PET-OMAD-S (machine-learned potential) run on orthorhombic La4Ir3Cu (space group Pmm2, orthorhombic), neutral La on the Ir site (La_Ir) (site 1 of 3), 32-atom cell, μi = μi(pure element) (remark: doubtful: it relaxed to a cell whose proportions differ from the given one's by over 8%) finished: formation energy = 0.3 eV
DFT-PBEsol run on Nb4Mo3Ru2 (space group P-3m1), (0001) surface, 8.2 Å film finished: mean density of states in a window of roughly ±0.2 eV centred on EF = 1.048 states/eV per atom